With HSE, we obtain for a (110) slab of tetragonal Ba4CaAg in P4/mmm (8.7 Å thick) (remark: doubtful: it includes the strain energy of another functional's geometry) a surface energy per unit area of 0.32 J/m^2. With DFT-LDA, we obtain for a (110) slab of C1b MnRhSb (10.6 Å thick) (remark: doubtful: it includes the strain energy of another functional's geometry) a surface energy per unit area of 1.56 J/m^2. With HSE, we obtain for the (010) surface of InGa2N2As in Imm2 (5.4 Å film) a surface energy per unit area of 0.96 J/m^2. Calculations on a (100) slab of tetragonal BaGaAl in P4/nmm (11.1 Å thick) with GGA-PBEsol yield a surface energy per unit area of 0.78 J/m^2. Calculations on a (110) slab of tetragonal YZrN2 in P4/mmm (4.7 Å thick) with WC (remark: doubtful: it includes the strain energy of another functional's geometry) yield a surface energy per unit area of 1.48 J/m^2. Calculations on the (10-11) surface of Ag5Al2 in R-3m (7.5 Å film) with EAM (force field) (remark: doubtful: the cells may differ in a second way, such as a distortion that only some of them made, so their differences needn't come from the stated change) yield a surface energy per unit area of 1.05 J/m^2. Calculations on a (100) slab of tetragonal ordered CdSn0.5Si0.5P2 in I-4 (11.5 Å thick) with r²SCAN yield a surface energy per unit area of 0.90 J/m^2. With HSE, we obtain for a (100) slab of orthorhombic ZnGeO3 in Pnma (5.1 Å thick) a surface energy per unit area of 0.92 J/m^2. With AM05, we obtain for the (100) surface of Rb5Au3O2 in Pbam (7.3 Å film) (remark: doubtful: it includes the strain energy of another functional's geometry) a surface energy per unit area of 0.28 J/m^2. Calculations on a (100) slab of tetragonal Mg2IrSi2 in P4/mbm (12.4 Å thick) with r²SCAN yield a surface energy per unit area of 1.73 J/m^2. Calculations on the (010) surface of BaLaCuS3 in P21/m (4.1 Å film) with AM05 (remark: doubtful: it includes the strain energy of another functional's geometry) yield a surface energy per unit area of 0.62 J/m^2. Calculations on a (100) slab of tetragonal BaPd2P4 in I4/mmm (3.4 Å thick) with r2SCAN+rVV10 (remark: doubtful: it includes the strain energy of another functional's geometry) yield a surface energy per unit area of 0.97 J/m^2. Calculations on a (100) slab of monoclinic WMo10 in C2/m (9.5 Å thick) with HSE (remark: doubtful: it includes the strain energy of another functional's geometry) yield a surface energy per unit area of 3.51 J/m^2. With r²SCAN, we obtain for a (101) slab of tetragonal BaBiS2F in P4/nmm (11.8 Å thick) a surface energy per unit area of 0.51 J/m^2. With r²SCAN, we obtain for a (100) slab of tetragonal RbCaCl3 in I4/mcm (11.0 Å thick) a surface energy per unit area of 0.30 J/m^2. Calculations on the (10-10) surface of Fe2Rh3Cu in P-3m1 (3.6 Å film) with GGA-PBEsol (remark: doubtful: the cell's symmetry or starting geometry may have kept it from a lower structure) yield a surface energy per unit area of 2.50 J/m^2.